antipolar orthorhombic (Pbca) HfO2 with Ti on 6.25% of the cation sites (clamped to the polar phase's (111) plane at +3% biaxial strain, in its own lowest orientation, one quasi-random Hf30Ti2O64 cell) was studied in LDA (remark: not checked against measurements), where its smallest pseudocubic lattice constant equals 5.006 Å, its bpc (apc ≤ bpc ≤ cpc) equals 5.042 Å and its longest pseudocubic lattice constant equals 5.227 Å. the reactant complex of the gas-phase ligand exchange Al(CH3CH(CH3)O)(CH3)2 + BH3 → AlH(CH3CH(CH3)O)(CH3) + BH2CH3 (spin multiplicity 1) was studied in ωB97X-D3(BJ), where its distance between the Al and C atoms whose bond is broken in the reaction equals 1.95 Å, its Mayer bond order of the reaction's scissile Al–C bond equals 1.15, its distance between the B and H atoms whose bond is broken in the reaction equals 1.30 Å, its Mayer bond order of the reaction's scissile B–H bond equals 0.60, its Al–H distance (bond formed in the reaction) equals 1.79 Å and its Mayer bond index of the Al-H bond that the reaction creates equals 0.38. A C atom (bonded to H and 2 C; one of 3 alike) of intact adsorbed pyridine on dehydrated amorphous SiO2 surface exposing strained silicon atoms and bearing 1.4 free OH groups per square nanometer (coverage 0.69 × 10¹⁴ cm⁻²) was studied in r2SCAN ΔSCF on r2SCAN+rVV10 geometries (remark: not checked against measurements; one small patch, and a learned potential made the glass; the surface is metastable, as it has a lower form), where its initial-state part of the C 1s shift (relative to C bonded to H and 2 C in gaseous pyridine, 1.39 and 1.39 Å from its heavy neighbours) equals 2.01 eV. gaseous RuH2(PF3)4⁻ (doublet, anion of: dihydridotetrakis(trifluorophosphine)ruthenium) was studied in ωB97X-D3(BJ), where its lowest Hirshfeld spin population on one trifluorophosphine ligand equals 0.01 and its highest Hirshfeld spin population on one trifluorophosphine ligand equals 0.86.